DFT results

orthorhombic Au3Sb2(010) (space group Ibam), 17.0 Å thick film by r2SCAN meta-GGA → electronic DOS in a window of about ±0.2 eV centered on the Fermi energy 0.427 states/eV per atom
Ru2PtGa3 (space group P4/mmm), (110) surface, 8.6 Å film by r²SCAN+rVV10+SOC → electronic DOS in a window of about ±0.2 eV centered on the Fermi energy 0.686 states/eV per atom
tetragonal CrPdO4(100) (space group I41md), 9.5 Å thick film by r2SCAN meta-GGA → electronic DOS in a window of about ±0.2 eV centered on the Fermi energy 0.261 states/eV per atom, spin polarization near the Fermi level 92.67 %, largest single-site spin moment (m_max) 1.863 μB
tetragonal CuY3 (space group P4/mmm) by LDA (VWN) → electronic DOS in a window of about ±0.2 eV centered on the Fermi energy 1.386 states/eV per atom, ⟨v_F⟩ 2.379 10⁵ m/s
monoclinic Pd10Mn(100) (space group C2/m), 13.4 Å thick film by vdW-DF2 → electronic DOS in a window of about ±0.2 eV centered on the Fermi energy 1.564 states/eV per atom, spin polarization near the Fermi level 2.25 %, largest single-site spin moment (m_max) 3.798 μB
tetragonal Rh2HoB2C(100) (space group I4/mmm), 3.7 Å thick film by r2SCAN meta-GGA (remark: not the ground state; doubtful) → electronic DOS in a window of about ±0.2 eV centered on the Fermi energy 0.744 states/eV per atom
monoclinic Cr2FeS4 (space group C2/m) by SCAN+rVV10 → electronic DOS in a window of about ±0.2 eV centered on the Fermi energy 0.532 states/eV per atom
monoclinic Ni7Zr2(001) (space group C2/m), 11.9 Å thick film by r2SCAN meta-GGA → electronic DOS in a window of about ±0.2 eV centered on the Fermi energy 1.026 states/eV per atom